formula & symmetry & functional & computed electronic band gap [eV] & experiment \\
\hline
AuPt & R-3m & PBEsol & 0.00 & Au0.5Pt0.5 (alloy): band gap 0 eV (metallic, no gap) \\